Calculated properties

compound; system; theory; result
low-cristobalite SiO2(101) with 4.9 single silanol groups per square nanometre; "reaction O-WF5* + Si2H6 → O-WHF4* + SiH2(SiH3)F (ligand swap with a co-reactant; following O-H* + WF6 → O-WF5* + HF; the grafted W is bonded to one O of the surface), 1.63 nm² slab cell"; r2SCAN+rVV10; "zero-point energy correction to the activation energy from the adsorbed state 0.04 eV; ZPE(TS) − ZPE(separated reactants) 0.07 eV; ZPE(adsorbed state before reaction) − ZPE(separated reactants) 0.04 eV; ZPE contribution to the overall reaction energy, with reactants and products both at infinite separation 0.05 eV"
otherwise H-covered 4H-SiC(0001) with bilayer steps; "reaction GeH4(g) → GeH3* + H* (dissociative adsorption; GeH3 goes to the C atom and H to the Si atom) at an atom of a step's edge and the lower terrace's nearest (bare C and bare Si), 2.62 nm² cell"; r2SCAN+rVV10; "zero-point energy correction to the activation energy from the adsorbed state -0.03 eV; ZPE(TS) − ZPE(separated reactants) -0.02 eV; ZPE(adsorbed state before reaction) − ZPE(separated reactants) 0.01 eV; change in zero-point energy from the separated reactants to the product 0.13 eV"